First-principles data

According to r2SCAN meta-GGA, Y8Rh3Pd21 in P-6m2, No. 187 has a shear modulus of 54 GPa and a Young's modulus of 145 GPa.

According to r2SCAN meta-GGA, OsAsP in Pmn2_1, No. 31 has a density of 10.31 g/cm³, an energy above competing phases of 3 meV/atom and a cohesive energy of 5.21 eV/atom.

At the r2SCAN+rVV10 level, the (01-12) surface plane of Sm2Mg2NiCuBi4 in R3m, No. 160 (NM calculation) shows a surface energy of 0.95 J/m2.

According to r2SCAN meta-GGA, Ni2Pd6CuAu3Al6 in Cm, No. 8 has a volume of 14.2 Å³/atom.

According to r2SCAN+U, CuScTi12O26 in C2/m, No. 12 has a formation energy of -3.21 eV/atom.

At the r2SCAN meta-GGA level, the (21-30) surface plane of Hf2SiC in P6_3/mmc, No. 194 shows a surface energy of 2.14 J/m2.

At the HSE06 hybrid DFT level, K2Zn3H8 in Pc shows a calculated band gap of 4.48 eV.

According to r2SCAN meta-GGA, Zr12Au4C9Bi6 in P-31m, No. 162 has a formation energy of -0.68 eV/atom.